At the PBEsol level, AuPb₄ (space group Ccce) (applied [100]–[001] shear of +4.5%) shows a density of states N(E) averaged over approximately E_F ± 0.2 eV of 0.496 states/eV per atom and a shear stress of 0.697 GPa.

According to r²SCAN, Li₂AuSb (space group F4̄3m) (+2.4% strain along [111], no Poisson relaxation) has a density of states N(E) averaged over approximately E_F ± 0.2 eV of 0.057 states/eV per atom, a strain energy per atom of 3.786 meV atom⁻¹ and a longitudinal stress in uniaxial tension (+) or compression (−) of 2.808 GPa.

According to PBEsol, IrMoO5 (space group Amm2) (-0.8% biaxial strain in the (001) plane) has a density of states N(E) averaged over approximately E_F ± 0.2 eV of 0.260 states/eV per atom, a strain energy per atom of 3.375 meV atom⁻¹ and a mean in-plane normal stress in the tension-positive convention of -4.854 GPa.

According to PBE+D3(BJ), Ag3AuCu2Sn2 (space group Amm2) (-2.25% biaxial strain in the (001) plane) has a density of states N(E) averaged over approximately E_F ± 0.2 eV of 0.259 states/eV per atom.